Simulation summary

## bare amorphous HfO2 surface, reaction [C6H6N]* + Ru(tmm)(CO)3 → [C6H6N]Ru(tmm)(CO)2* + CO (Ru(tmm)(CO)3 = tricarbonyl(trimethylenemethane)ruthenium) at a full inhibitor layer of aniline (bound by aniline → C6H6N* + H*; 1.7 per nm²), less one molecule per cell,, 1.19 nm² cell, gas at 10 Pa
transition-state theory on r2SCAN+rVV10 results
remark: not checked against measurements; an unconfirmed saddle; one patch of a glass that a learned potential made; the reference layer relaxed to a lower form; with estimated vibrations
base-10 logarithm of the Arrhenius A factor for reaction from the adsorbed precursor state in s⁻¹ at 250 °C: 13.4
log10 of the rate constant from the adsorbed state in s⁻¹ at 250 °C: -2.8